Calculated properties

compound, symmetry, system, functional, mean distance to the nearest neighbour [Å], mean distance from the Hf site to its 12 nearest neighbours [Å]
Hf3Zr, "Pmm2, orthorhombic", constrained to the Sc3Zr lattice, r²SCAN, 3.196, 3.251